DFT results

Mg and Si co-doped wurtzite AlN (16.7% and 16.7% of cation sites, respectively), (0001) layer biaxially strained by -2%, one Al₃₂Mg₈Si₈N₄₈ quasirandom cell, no configurational averaging
functional: LDA
remark: the same calculation in r2SCAN+rVV10 missed its lab check
electromechanical coupling kt²: 4.3 %

wurtzite Al0.67Sc0.33N with Gd on 4.17% of the cation sites, stress-free, one quasi-random Al30Sc16Gd2N48 cell
functional: r2SCAN+rVV10
remark: this method missed its lab check
electromechanical coupling kt²: 21.8 %